Calculated properties

(110) surface of aluminum, initially bare, with 4.4 bromine atoms added per square nanometer, recoil ejection of AlBr from the surface, COM kick to AlBr along the outward normal, 7 Al-Al bonds to slab, group's Al at depth 2.31 Å from topmost atom, A_cell = 0.90 nm², T = 0 K | r2SCAN molecular dynamics (remark: this method missed its lab check on differences between elements' cohesive energies; the threshold for a recoil of one of its atoms alone could be quite different) | minimum recoil energy for ejection 3.07 eV | ratio of threshold recoil energy to frozen-atom removal energy 1.22
(110) surface of molybdenum, initially bare, with 3.6 sulfur atoms added per square nanometer, recoil ejection of S from the surface, S recoil perpendicular to and away from the surface, outermost site, 4 S–Mo surface bonds, cell area 0.84 nm², 0 K | r2SCAN molecular dynamics (remark: this method missed its lab check on differences between elements' cohesive energies) | minimum recoil energy for ejection 6.87 eV | ratio of threshold recoil energy to frozen-atom removal energy 1.04
(111) surface of copper, initially bare, with 1.5 oxygen atoms added per square nanometer, recoil ejection of CuO from the surface, kick along the outward normal to the group CuO as a whole with ligands that it shared with its neighbours, which has 9 Cu-Cu and 2 O-Cu bonds to the surface and whose Cu lies 1.09 Å below the highest atom, 0.66 nm² cell at 0 K | r2SCAN molecular dynamics (remark: this method missed its lab check on differences between elements' cohesive energies; a weaker kick sends it skimming sideways, and might free it in the end; the threshold for a recoil of one of its atoms alone could be quite different) | minimum recoil energy for ejection 7.60 eV | ratio of threshold recoil energy to frozen-atom removal energy 1.20
(110) surface of tungsten, initially bare, with 4.7 hydrogen atoms added per square nanometer, recoil ejection of WH from the surface, WH kicked as a unit along the outward surface normal, shared ligands included, bound by 10 W-W, 1 W-H and 2 H-W bonds, W 1.11 Å below the topmost atom, 0.85 nm² supercell, T = 0 K | r2SCAN molecular dynamics (remark: this method missed its lab check on differences between elements' cohesive energies; it probably has to squeeze past another atom) | threshold recoil energy (at which the W leaves as W) 11.1 eV
F-modified α-Al2O3(0001) (O → 2 F, 5.1 nm⁻², from the bare surface), recoil ejection of AlF from the surface, outward normal kick, whole AlF moiety, anchored by 2 Al-O and 2 Al-F bonds, Al 1.15 Å below the highest atom, 1.37 nm² cell, 0 K | r2SCAN molecular dynamics (remark: not checked against measurements; may be off, as the trajectory didn't conserve energy well; the threshold for a recoil of one of its atoms alone could be quite different) | threshold kick energy for the Al to escape as AlF3 7.46 eV
initially bare amorphous InGaZnO4 surface with O replaced by 2 F (7.7 per nm²), recoil ejection of ZnF from the surface, kick along the outward normal to the group ZnF as a whole with ligands that it shared with its neighbours, which has 1 Zn-O, 3 Zn-F and 1 F-Ga bonds to the surface and whose Zn lies 1.01 Å below the highest atom, 1.16 nm² cell at 0 K | r2SCAN molecular dynamics (remark: not checked against measurements; may be off, as the trajectory didn't conserve energy well; it passes close to another atom; a learned potential made the glass; the threshold for a recoil of one of its atoms alone could be quite different) | threshold kick energy for the Zn to escape as ZnF2 6.90 eV
initially adsorbate-free TiN(100) slab with O added at an areal density of 8.4 nm⁻², recoil ejection of Ti from the surface, Ti launched straight out along the surface normal, 1×Ti-N + 4×Ti-O bonds, 0.25 Å under the highest atom, A = 0.71 nm², T = 0 K | r2SCAN molecular dynamics (remark: not checked against measurements; the free atom's calculated spin isn't the real one's) | minimum recoil energy for ejection 19.1 eV | ratio of threshold recoil energy to frozen-atom removal energy 1.04
H-passivated Si0.5Ge0.5(100)-2×1 (one H on every dimer atom) after an uptake of 1.6 HCl/nm², recoil ejection of H from the surface, T = 0 K, cell area A = 1.22 nm², outward recoil ⊥ surface, H bound to 1 surface Ge, height −0.49 Å relative to the topmost atom | r2SCAN molecular dynamics (remark: not checked against measurements) | minimum recoil energy for ejection 3.23 eV | ratio of threshold recoil energy to frozen-atom removal energy 1.02
a-Si3N4 with NH2 and NH (reconstructed) + 5.2 HF nm⁻², recoil ejection of NH3 from the surface, non-covalently held NH3, kicked as one body along the outward surface normal, N depth 2.21 Å from the topmost atom, 1.16 nm² cell, 0 K | r2SCAN molecular dynamics (remark: not checked against measurements; may be off, as the trajectory didn't conserve energy well; a learned potential made the glass; the threshold for a recoil of one of its atoms alone could be quite different) | minimum recoil energy for ejection 0.560 eV | ratio of threshold recoil energy to frozen-atom removal energy 1.15